Q: What does PBEsol give for Ni₆PdCo₃ (P2₁/m)?
A: The lattice constant a is 7.860 Å, the lattice constant b is 3.496 Å, the lattice constant c is 7.904 Å, the density is 9.715 g/cm³, the mean distance to the nearest neighbour is 2.413 Å and the β of the conventional cell is 90.31 °.

Q: What does PBEsol give for the NiLaSb (112̄0) surface (P6₃/mmc) (slab thickness = 4.4 Å)?
A: The surface energy is 1.11 J/m².

Task: estimate the evGW0@r2SCAN result for Al₂MgO₄ spinel.
Answer: calculated widest gap near the Fermi level 8.482 eV and calculated gap between filled and empty levels 8.482 eV

Q: What does r2SCAN+rVV10 give for the HfZn₂O₄ (010) surface (Pbam) (slab thickness = 4.8 Å)?
A: The ionization potential is 6.10 eV.

Task: estimate the SevenNet-0 (machine-learned potential) result for Ti3MoGa2 (Cmmm).
Answer: volume 16.0 Å³ per atom

Task: estimate the PBEsol result for a Hf substitutional on Sc (HfSc) in ZrSc₂N₂ (R3̄m) (1 in every 14 substituted).
Answer: density of states within about 0.4 eV of the Fermi level 0.540 states/eV per atom

Q: What does r2SCAN give for a (311) surface slab of Li₂O (with a thickness of about 14 Å)?
A: The calculated smallest direct gap is 3.377 eV.

Task: estimate the r2SCAN result for the Pd₅Ir (112̄0) surface (P6̄m2) (slab thickness = 6.8 Å).
Answer: mean distance to the nearest neighbour 2.628 Å, distance between the film's outermost nuclei 5.508 Å and shortest distance between two atoms 2.484 Å

Q: What does r2SCAN give for a Sn substitutional on Pd (SnPd) in PdZrSrTe₃ (P2₁/m) (1 in every 4 substituted)?
A: The substitution energy is 1.76 eV.

Task: estimate the WC result for the MoTa₄ (0001) surface (R3̄m) (slab thickness = 14.1 Å).
Answer: density of states within about 0.2 eV of the Fermi level 1.249 states/eV per atom

Task: estimate the r2SCAN result for the (110) surface of Zr3Fe (P4/mmm) (9.0 Å film) (remark: doubtful).
Answer: work function 3.87 eV

Task: estimate the PBEsol+SOC result for FeCsF₄ (P4/nmm) (remark: not the ground state).
Answer: largest spin moment on one atom 4.174 μB and largest orbital moment on one atom, in size 0.012 μB

Q: What does DD-RSH-CAM give for HfPbK₂Se₄ (P2/m)?
A: The calculated widest gap near the Fermi level is 1.459 eV and the calculated gap between filled and empty levels is 1.459 eV.

Task: estimate the r2SCAN result for Al₁₂GaZn₃ (P4/mmm).
Answer: density of states within about 0.4 eV of the Fermi level 0.363 states/eV per atom

Task: estimate the r2SCAN result for a neutral Al monovacancy (VAl) in C15 Al₂Sc (Fd3̄m) (24-atom host supercell, Sc-rich regime).
Answer: defect formation energy 1.28 eV

Task: estimate the r2SCAN+D3(BJ)-ATM result for BaCaCdAs2 (Cmc21).
Answer: mean electron mass 0.34 electron masses

Q: What does r2SCAN+SOC give for K5Rb3Th2Se8 (P1) (remark: doubtful: it includes the strain energy of another functional's geometry)?
A: The energy of formation is -1.60 eV per atom.

Task: estimate the HSE06 result for As substituting for Bi in MgBi2O6 (P42/mnm) (25% As) (remark: doubtful).
Answer: calculated widest gap near the Fermi level 1.192 eV
Experimentally, undoped MgBi2O6 (trirutile, P42/mnm) has a band gap of 1.61 eV.

Task: estimate the HISS result for the Cs₂Sb (100) surface (Pnma) (slab thickness = 16.0 Å) (remark: doubtful: it includes the strain energy of another functional's geometry).
Answer: surface energy 0.16 J/m²

Q: What does r2SCAN+SOC give for Ca2PtAl3 (P63/mmc)?
A: The density of states within about 0.4 eV of the Fermi level is 0.327 states/eV per atom.

Q: What does r2SCAN+D3(BJ)-ATM give for the AgAuScY (110) surface (F4̄3m) (slab thickness = 9.8 Å)?
A: The work function is 3.44 eV.

Q: What does TM give for the LaRb₃Cl₆ (010) surface (C2/m) (slab thickness = 8.0 Å)?
A: The ionization potential is 6.69 eV.

Q: What does HSE06 give for the AlNiCo₂ (100) surface (I4̄m2) (slab thickness = 5.4 Å) (remark: doubtful: it includes the strain energy of another functional's geometry)?
A: The surface energy is 1.69 J/m².

Q: What does HISS+SOC give for the TlNa₂As (010) surface (P2₁/m) (slab thickness = 9.1 Å)?
A: The calculated band gap is 0.78 eV.